IrTaSi (F-43m), -2.25% (001) biaxial strain | PET-MAD-S 1.6 (machine-learned potential) | ΔE vs. the undeformed cell 16.27 meV atom⁻¹ | ⟨σ_∥⟩ (tension positive) -6.616 GPa